DFT results

gas-phase reaction [SrH2]2 → 2 SrH2 | r2SCAN-D4//PBE0-D3(BJ) (remark: not checked against measurements) | enthalpy of dissociation at 298 K: 243.7 kJ mol⁻¹